crystal  functional  remark  result
glassy Se71Sb22Ge7  r²SCAN with HSE06's shift  a learned potential made the glass; this method failed a lab check: Tauc gap, between like materials  computed optical band gap Eg from the Tauc plot 1.46 eV
amorphous Si52Al30Y18 oxide  DFT (r2SCAN)  a learned potential made the glass  zero-frequency dielectric constant 8.11
amorphous As18Ge16P7Se59  r²SCAN with HSE06's shift  a learned potential made the glass; this method failed a lab check: Tauc gap, between like materials  computed optical band gap Eg from the Tauc plot 1.62 eV
glassy Se63Si29Ga8  r²SCAN with HSE06's shift  a learned potential made the glass; this method failed a lab check: Tauc gap, between like materials  computed optical band gap Eg from the Tauc plot 2.53 eV